DFT results

Pd$_{5}$Mn$_{3}$ (space group Cmmm, No. 65) by GGA-PBEsol => resistivity at 300 K with current parallel to a 9.2 micro-ohm cm, b-axis resistivity at 300 K 8.2 micro-ohm cm, electrical resistivity along the c axis at 300 K 9.6 micro-ohm cm